Computed values

wurtzite GaN [#186], Mn-P pair (Mn_Ga–P_N), charge state 0, S = 2, approximately C_3v symmetry; r2SCAN on HSE06 geometries; sum of Ga atomic spin populations: 0.12 electrons; sum of Mn atomic spin populations: 3.75 electrons; sum of N atomic spin populations: 0.26 electrons; sum of P atomic spin populations: -0.14 electrons
β-Ga2O3 [C2/m], Li on Ga's site next to Sn on Ga's site, charge 0, spin 1/2, on the Ga site with 6 O at a mean 2.00 Å and the Ga site with 6 O at a mean 2.00 Å, about C1 symmetry; HSE06; sum of Ga atomic spin populations: -0.01 electrons; sum of Li atomic spin populations: 0.00 electrons; sum of O atomic spin populations: 1.01 electrons; sum of Sn atomic spin populations: 0.00 electrons